[DFT-r2SCAN] La₃CS₂ (010) (Fddd, #70), terminated by La over LaCS₂: work function = 2.19 eV
[DFT-HSE06] Ru₃Al₂Si₃ (P1̄, #2), Dy-for-Ru substitution, site 2i at 0.04 0.29 0.42 (remark: further charges may be stable; 4f levels left out): transition level above valence band (+1/0) = 0.20 eV, transition level below conduction band (+1/0) = 0.40 eV, transition level above valence band (0/-1) = 0.25 eV, transition level below conduction band (0/-1) = 0.35 eV